Computed values

clean (10-10)-oriented AlN surface, Cl atom (bonded to Si, and to Al of the surface) of intact adsorbed SiHCl3, surface coverage 1.08 nm⁻²
functional: PBEsol ΔSCF on r2SCAN+rVV10 geometries
remark: its lab check passed, but had no case like this; partly dissociated, with a bond stretched by over 18%; at best metastable, as a reacted form is lower
binding energy Eb of the chlorine 2p3/2 level with respect to the vacuum level of the surface without adsorbates (calibrated to one measured line): 204.27 eV

Ir(111), with a quarter layer of O in fcc hollows (2×2), Cl atom (in Cl4Nb; bonded to Nb, and to Ir of the surface; Cl-Nb 2.82 Å, Cl-surface Ir 2.41 Å) of reacted NbCl5 (split into Cl4Nb (on Ir and O) and Cl (on Ir)), coverage 0.98 per nm²
functional: r2SCAN ΔSCF on r2SCAN+rVV10 geometries
remark: its lab check passed, but had no case like this; other products may be lower
EB(Cl 2p3/2) (EF = 0, calibrated to one experimental line): 197.44 eV

bare hexagonal La2O3(0001), Cl atom (in ClF; bonded to F, and to La of the surface) of reacted ClF3 (split into ClF (on La) and 2 × F (on La)), coverage 0.83 per nm²
functional: PBEsol ΔSCF on r2SCAN+rVV10 geometries
remark: its lab check passed, but had no case like this; other products may be lower; a little less sure, as it converged slowly
binding energy Eb of the chlorine 2p3/2 level with respect to the vacuum level of the surface without adsorbates (calibrated to one measured line): 205.15 eV

a-SiO2 terminated by OSi(CH3)3 (2.1 nm⁻²) and OH (2.1 nm⁻²), Cl atom (bonded to Hf; Cl-Hf 2.40 Å; one of 2 alike) of intact adsorbed HfCl4, surface coverage 0.69 nm⁻²
functional: PBEsol ΔSCF on r2SCAN+rVV10 geometries
remark: its lab check passed, but had no case like this; one small patch, and a learned potential made the glass; the surface is metastable, as it has a lower form
binding energy Eb of the chlorine 2p3/2 level with respect to the vacuum level of the surface without adsorbates (calibrated to one measured line): 203.14 eV